Computed values

According to r²SCAN, hexagonal MgAl₂TiO₆ (P6₃mc) has a net magnetic moment μ of 0.00 μ_B/atom.

According to HSE06, Zr3GeO8 (I-42m) has a net magnetic moment μ of 0.00 μ_B/atom.

At the r²SCAN level, monoclinic Ga₃O₄ (C2/c) shows a net magnetic moment μ of 0.00 μ_B/atom.

According to HSE06+D3, monoclinic La₃MoS₆ (P2₁/m) has a net magnetic moment μ of 0.00 μ_B/atom.

At the r2SCAN+rVV10 level, trigonal YNiTiS₅ (P3) shows a net magnetic moment μ of 0.00 μ_B/atom.

At the r²SCAN level, FeIr2Be (Fm-3m) shows a net magnetic moment μ of 1.03 μ_B/atom.

At the r2SCAN+rVV10 level, rhombohedral Mg₃AgSb₃ (R3̄m) shows a net magnetic moment μ of 0.00 μ_B/atom.

According to r²SCAN, rhombohedral SrCr₃Si (R3̄m) has a net magnetic moment μ of 0.00 μ_B/atom.

At the r²SCAN level, Cu2Cr3TeS4 (P6/mmm) shows a net magnetic moment μ of 0.00 μ_B/atom.

At the r²SCAN level, rhombohedral Ga₂Ge₇ (R3̄m) shows a net magnetic moment μ of 0.00 μ_B/atom.

At the HSE06 level, monoclinic Rb₂MnBrCl₆ (C2/m) (remark: the magnetic order is undecided) shows a net magnetic moment μ of 0.00 μ_B/atom.

According to r²SCAN, monoclinic YSc₃O₆ (P2₁/m) has a net magnetic moment μ of 0.00 μ_B/atom.